Computed values

1. NbScS4 (space group C2/m), holes: HSE06 + spin-orbit coupling thermoelectric power (TEP) at 300 K with doping of 1e+18 per cubic centimetre 539 μV/K, thermoelectric power (TEP) at 300 K with doping of 1e+19 per cubic centimetre 346 μV/K, thermoelectric power (TEP) at 300 K with doping of 1e+20 per cubic centimetre 159 μV/K, thermoelectric power (TEP) at 300 K with doping of 1e+21 per cubic centimetre 45 μV/K
2. LaOS (space group Cmce), electrons: HSE06 + spin-orbit coupling thermoelectric power (TEP) at 300 K with doping of 1e+18 per cubic centimetre -678 μV/K, thermoelectric power (TEP) at 300 K with doping of 1e+19 per cubic centimetre -480 μV/K, thermoelectric power (TEP) at 300 K with doping of 1e+20 per cubic centimetre -287 μV/K, thermoelectric power (TEP) at 300 K with doping of 1e+21 per cubic centimetre -116 μV/K
3. tetragonal germania, holes: HSE06 + spin-orbit coupling thermoelectric power (TEP) at 300 K with doping of 1e+18 per cubic centimetre 529 μV/K, thermoelectric power (TEP) at 300 K with doping of 1e+19 per cubic centimetre 333 μV/K, thermoelectric power (TEP) at 300 K with doping of 1e+20 per cubic centimetre 152 μV/K, thermoelectric power (TEP) at 300 K with doping of 1e+21 per cubic centimetre 45 μV/K
4. Al2Ru3Si3 (space group P-1), electrons: r²SCAN + spin-orbit coupling (remark: The undoped crystal's own electrons and holes change the coefficient by 10 μV/K or more up to 10¹⁸ per cm³ at 300 K, up to 10²⁰ at 600 K and up to 10²⁰ at 900 K, and the second set's often at heavier doping and lower temperature too. Those values, of which some even have their sign reversed, hang on the gap, and on giving electrons and holes the same relaxation time. HSE06 gives these bands a gap of 0.60 eV) thermoelectric power (TEP) at 300 K with doping of 1e+18 per cubic centimetre -354 μV/K, thermoelectric power (TEP) at 300 K with doping of 1e+19 per cubic centimetre -297 μV/K, thermoelectric power (TEP) at 300 K with doping of 1e+20 per cubic centimetre -143 μV/K, thermoelectric power (TEP) at 300 K with doping of 1e+21 per cubic centimetre -86 μV/K